DFT results

When tetragonal lead cadmium selenide (Pb3CdSe4) (P4/mmm) is calculated with DFT-PBEsol, the density of states N(E) averaged over approximately EF ± 0.2 eV is 0.031 states/eV per atom.

We ran DFT-PBEsol on tetragonal Cd5Cu3 intermetallic (I4mm) and found that its density of states N(E) averaged over approximately EF ± 0.2 eV is 0.243 states/eV per atom.

When BaZnInGa2 (Imm2) is calculated with HSE12s, the density of states N(E) averaged over approximately EF ± 0.2 eV is 0.305 states/eV per atom.

When cubic TiOsFeAl intermetallic (F-43m) (+3.6% biaxial strain in the (001) plane, other dimensions held) is calculated with DFT (r2SCAN) (remark: doubtful: the cells may be in different spin or electronic states, so their differences needn't come from the stated change), the density of states N(E) averaged over approximately EF ± 0.2 eV is 0.959 states/eV per atom, the largest local magnetic moment (spin contribution) is 2.373 μ_B and the average in-plane stress (tensile positive) is 8.605 GPa.

When hexagonal titanium selenide (TiSe2) (P63mc) (+0.8% biaxial strain in the (0001) plane) is calculated with rev-vdW-DF2 (remark: doubtful: the average over energy may be far from the value at the Fermi level itself, and can even change the other way), the density of states N(E) averaged over approximately EF ± 0.2 eV is 0.351 states/eV per atom.

When orthorhombic CoNi3Cu4 intermetallic (Cmm2) is calculated with DFT (r2SCAN), the density of states N(E) averaged over approximately EF ± 0.2 eV is 0.720 states/eV per atom, the DOS spin polarization near EF is -57.11 % and the largest local magnetic moment (spin contribution) is 1.931 μ_B.

We ran r2SCAN+rVV10 on hexagonal molybdenum ruthenium silicide (MoRuSi) (P-6m2) and found that its density of states N(E) averaged over approximately EF ± 0.2 eV is 0.343 states/eV per atom and its average band velocity magnitude at EF is 5.621 10⁵ m/s.

When hexagonal BCo6Ga2 (P-62m) is calculated with vdW-DF-cx, the density of states N(E) averaged over approximately EF ± 0.2 eV is 1.301 states/eV per atom, the DOS spin polarization near EF is -57.10 % and the largest local magnetic moment (spin contribution) is 1.038 μ_B.